Calculated properties

formula & space group & case & functional & remark & result \\
\hline
monoclinic HfO2 & P2_1/c & H_i-N_O pair & r²SCAN & the host may rearrange around N_O–H_i(+6); N_O–H_i(+6) may not be converged; the host may rearrange around N_O–H_i(+5); N_O–H_i(+5) may not be converged & transition level above valence band (+6/+5) -0.40 eV \\
SrAl2Se4 & Cccm & Li on Sr's site & DD-RSH-CAM & further charges may be stable & transition level above valence band (0/-1) 0.55 eV; transition level below conduction band (0/-1) 4.22 eV \\
Mg3HgO4 & Cmmm & interstitial Mg & DD-RSH-CAM & further charges may be stable & transition level above valence band (+2/0) 2.74 eV; transition level below conduction band (+2/0) 0.57 eV \\
LaInGeS4 & P2_1 & N_S, site 2a: 0.01 0.26 0.78 & DD-RSH-CAM & - & transition level above valence band (+1/-1) 1.10 eV; transition level below conduction band (+1/-1) 1.36 eV \\
rubidium gold bromide RbAuBr4 & P2_1/c & O_Br, at (0.46, 0.7, 0.33) on a 4e lattice site & HSE & - & transition level above valence band (+1/0) 1.42 eV; transition level below conduction band (+1/0) 1.02 eV; transition level above valence band (0/-1) 1.95 eV; transition level below conduction band (0/-1) 0.48 eV \\
yttrium scandium nitride YSc2N3 & P-3m1 & H_i & r2SCAN with HSE06 band edges & - & transition level above valence band (+1/0) 0.91 eV; transition level below conduction band (+1/0) 0.00 eV \\
Si & - & Si_i-As_Si pair & HSE & As_Si–Si_i(0) has rearranged away from the named sites; As_Si–Si_i(-1) has rearranged away from the named sites & transition level above valence band (0/-1) 0.80 eV; transition level below conduction band (0/-1) 0.35 eV \\
3C-SiC & F-43m & B_C-Al_Si pair & HSE & - & transition level above valence band (0/-1) 1.02 eV; transition level below conduction band (0/-1) 1.21 eV; transition level above valence band (-1/-2) 2.03 eV; transition level below conduction band (-1/-2) 0.20 eV \\